{"formula": "Li3CoO", "sg": "R-3m", "xc": "r2SCAN-L", "largest local magnetic moment (spin contribution) [Bohr magnetons]": 2.019}
{"formula": "CmO2", "sg": "Fm-3m", "case": "(111) surface, 9.3 Å film", "xc": "HSE06", "largest local magnetic moment (spin contribution) [Bohr magnetons]": 5.876}
{"formula": "SmSF", "sg": "P4/nmm", "case": "(1 0 0) surface, 3.9 Å thick", "xc": "r²SCAN", "largest local magnetic moment (spin contribution) [Bohr magnetons]": 5.073}
{"formula": "HfCrRuAl", "sg": "F-43m", "case": "(110) surface, 19.8 Å film", "xc": "AM05", "largest local magnetic moment (spin contribution) [Bohr magnetons]": 3.123}
{"formula": "Rb2VCl3F", "sg": "Immm", "xc": "HSE06", "remark": "not the ground state", "largest local magnetic moment (spin contribution) [Bohr magnetons]": 2.437}
{"formula": "LiAc2FeO6", "sg": "Fm-3m", "xc": "r²SCAN", "remark": "not the ground state", "largest local magnetic moment (spin contribution) [Bohr magnetons]": 2.465}
{"formula": "BGe11N16", "sg": "P1", "xc": "PBEsol", "remark": "doubtful", "largest local magnetic moment (spin contribution) [Bohr magnetons]": 0.111}
{"formula": "TlCdCrCl6", "sg": "P312", "xc": "r2SCAN+rVV10", "largest local magnetic moment (spin contribution) [Bohr magnetons]": 2.826}
{"formula": "Hf5MnRh4", "sg": "P4/mmm", "case": "(110) surface, 6.8 Å film", "xc": "PBEsol", "largest local magnetic moment (spin contribution) [Bohr magnetons]": 2.393}
{"formula": "SrVO3", "sg": "P2_1/m", "case": "(0 1 0) surface, 7.9 Å thick", "xc": "HSEsol", "largest local magnetic moment (spin contribution) [Bohr magnetons]": 0.796}
{"formula": "TbAu2Si2", "sg": "I4/mmm", "expt.": "ordered moment 8.7 μB (for Tb)", "xc": "HSE06", "largest local magnetic moment (spin contribution) [Bohr magnetons]": 5.830}
{"formula": "monoclinic FeAsO4", "sg": "P21/c", "case": "Ni substituting for Fe, 1 in 8", "xc": "PBEsol", "remark": "not the ground state", "largest local magnetic moment (spin contribution) [Bohr magnetons]": 3.789}